Calculated properties

| Compound | Case | Functional | Remark | log10 of the fractional coverage of physisorbed or chemisorbed intact molecules in equilibrium with the gas at 250 °C, not counting reactions |
|---|---|---|---|---|
| AlN(0001) with every outermost Al atom capped, 75% by NH2 and 25% by NH3 | bis(tert-butylimido)bis(dimethylamido)molybdenum adsorbed, 1.00 nm² cell, gas at 10 Pa | transition-state theory on optB88-vdW//r2SCAN+rVV10 | not checked against measurements; crowded by its periodic images; the polar slab has an unscreened field | -3.4 |
| amorphous HfO2 with 6.7 OH per nm² | aniline adsorbed, 1.19 nm² cell, gas at 10 Pa | transition-state theory on ωB97M-V//r2SCAN+rVV10 | not checked against measurements; one patch of a glass that a learned potential made | -0.8 |